Task: estimate the HSE result for a neutral niobium-on-molybdenum antisite defect (Nb_Mo) in NbW5Mo2 (space group #139) (32-atom cell, from the pure elements) (remark: doubtful: it includes the strain energy of another functional's geometry).
Answer: E_f -0.22 eV

Q: What does MACE-MPA-0+D3(BJ) (machine-learned potential) give for a neutral oxygen vacancy defect (Vac_O) (next to 1 Cu, 2 Ga and 1 Sn) in CuSn2GaO4 (space group #12) (32-atom cell, from the pure elements)?
A: The E_f is 4.34 eV.

Task: estimate the r2SCAN+D3(BJ) result for a neutral arsenic vacancy defect (Vac_As) (site 3 of 3) in Al6PAs5 (space group #21) (48-atom cell, from the pure elements) (remark: doubtful: it includes the strain energy of another functional's geometry).
Answer: E_f 4.68 eV

Q: What does r²SCAN give for a neutral N vacancy (site 3 of 4) in Zr7TiN8 (space group P4/mmm) (32-atom cell, from the pure elements)?
A: The E_f is 3.34 eV.

Task: estimate the r²SCAN result for neutral oxygen in an interstitial position (O_i) in Na2YAgI6 (space group #146) (30-atom cell, from the pure elements).
Answer: E_f -0.53 eV

Q: What does SevenNet-l3i5 (machine-learned potential) give for a neutral H interstitial in Sc3SiS2 (space group Immm) (30-atom cell, from the pure elements)?
A: The E_f is 0.36 eV.

Q: What does r²SCAN give for a neutral niobium-on-molybdenum antisite defect (Nb_Mo) in Ta6NbMo (space group #65) (32-atom cell, from the pure elements)?
A: The E_f is 0.27 eV.

Task: estimate the GGA-PBEsol result for a neutral magnesium vacancy defect (Vac_Mg) (11-fold site) in SrMg6Au4 (space group #187) (33-atom cell, from the pure elements).
Answer: E_f 1.59 eV

Q: What does r2SCAN+rVV10 give for a neutral Nb vacancy in NbPtB (space group Cmcm) (30-atom cell, from the pure elements) (remark: doubtful: it includes the strain energy of another functional's geometry)?
A: The E_f is 4.29 eV.

Q: What does r²SCAN give for a neutral tellurium vacancy defect (Vac_Te) (site 2 of 3) in Sc5SbTe5 (space group #2) (33-atom cell, from the pure elements)?
A: The E_f is 3.85 eV.

Task: estimate the r²SCAN result for a neutral Sb vacancy (5-fold site) in Sr2Pd4SnSb3 (space group P-4m2) (30-atom cell, from the pure elements).
Answer: E_f 2.75 eV

Q: What does HSE give for a neutral carbon-on-tin antisite defect (C_Sn) in SnSi5CGe5 (space group #25) (48-atom cell, from the pure elements) (remark: doubtful: it includes the strain energy of another functional's geometry)?
A: The E_f is 1.42 eV.

Task: estimate the LDA result for a neutral germanium vacancy defect (Vac_Ge) in LaGaGe (space group #156) (24-atom cell, from the pure elements).
Answer: E_f 1.85 eV

Task: estimate the WC result for neutral oxygen in an interstitial position (O_i) in BaCu (space group #166) (28-atom cell, Ba-rich) (remark: doubtful: it includes the strain energy of another functional's geometry).
Answer: E_f -4.63 eV

Q: What does r²SCAN give for neutral helium in an interstitial position (He_i) in BeO (space group #176) (36-atom cell, Be-rich)?
A: The E_f is 0.34 eV.

Q: What does SCAN+rVV10 give for a neutral germanium-on-phosphorus antisite defect (Ge_P) in YFe2GeP (space group #107) (25-atom cell, from the pure elements) (remark: doubtful: it includes the strain energy of another functional's geometry)?
A: The E_f is 1.41 eV.